Simulation summary

C16H6Cl2N4 (space group P2_1/c) | r²SCAN+D3(BJ) | length of lattice vector a: 3.735 Å | lattice parameter b: 19.19 Å | c-axis lattice parameter: 8.973 Å | calculated density: 1.724 g/cc | ⟨dNN⟩: 1.253 Å | angle β between the conventional lattice vectors a and c: 103.1 °
Au7Co (space group Fm-3m) | HSE03 (remark: not the ground state; doubtful) | arithmetic mean of the Voigt and Reuss shear moduli: 29.73 GPa | Young's modulus (Voigt–Reuss–Hill average): 83.45 GPa | νH: 0.403 | polycrystalline longitudinal elastic wave velocity vl: 3.248 km/s | aggregate shear-wave velocity VS: 1.307 km/s | ΘD (elastic): 170.9 K
C9H3Br2NO2S (space group C2/c) | r²SCAN+D3(BJ) | mean first-shell distance at the Br site: 1.891 Å
W5Mo4Fe (space group P4/mmm), using the Nb5Mo4Fe cell parameters | DFT-PBEsol | ⟨dNN⟩: 2.733 Å | mean first-shell distance at the W site: 2.833 Å
La2SbTe (space group Cmme) | r²SCAN+SOC | electronic density of states near the Fermi level (within about 0.4 eV): 0.494 states/eV per atom
CH7F5N6O2S (space group P-1), at 2 GPa | r²SCAN+D3(BJ) (remark: doubtful) | conduction-band effective mass: 7.51 m₀
Ta3VCo2 (space group Fmm2) | HISS | calculated band gap: 0.0 eV
In2Al2PSb3 (space group P-4m2) | DFT-r2SCAN | aggregate shear-wave velocity VS: 2.515 km/s | ΘD (elastic): 268.5 K
CoNi5Cu4 (space group P4/mmm) | DFT-r2SCAN (remark: doubtful) | spin polarization around the Fermi energy: -49.25 %
RbCuGaF6 (space group P312) | DFT-r2SCAN (remark: doubtful: two programs disagree under PBEsol) | ⟨dNN⟩: 2.020 Å | average nearest-neighbor distance at the 6-coordinate Ga site: 1.909 Å
Cd2PbS3 (space group P-3m1), on the lattice of Mg2PbS3 | DFT-r2SCAN | hole conductivity effective mass (directional harmonic mean): 0.489 m₀
C6H18B3Cl6N3Pb3 (space group R3c) | HSE06+D3(BJ) | bulk elastic modulus: 12 GPa